AlScAg2 [Fm-3m], cell and coordinates from the r²SCAN meta-GGA by LAK → specific Sharvin conductance, (001) plane 0.470 ×10¹⁵ S/m², specific Sharvin conductance, (110) plane 0.485 ×10¹⁵ S/m², specific Sharvin conductance, (111) plane 0.517 ×10¹⁵ S/m²
pair of neutral Mg and Ar atoms in vacuum, lowest state found, head-on (180° c.m. scattering), c.m. energies by scalar-relativistic ωB97M-V (remark: not checked against measurements) → turning-point distance for a collision energy of 1000 eV 0.4094 Å, turning-point distance for a collision energy of 3000 eV 0.2468 Å
gas-phase reaction Zn(NEt2)2 + H2O → Zn(NEt2)(OH) + HNEt2 by PBE0-D3(BJ) (remark: not checked against measurements) → enthalpy of reaction at 298 K -14.9 kJ/mol, reaction entropy at 298 K and 1 bar 43 J/(mol K)
gas-phase reaction RuCp(dmpd) + H2 → Ru(dmpd)H + CpH, dmpd: 2,4-dimethylpentadienyl by r2SCAN-D4//PBE0-D3(BJ) (remark: not checked against measurements) → enthalpy of reaction at 298 K 283.7 kJ/mol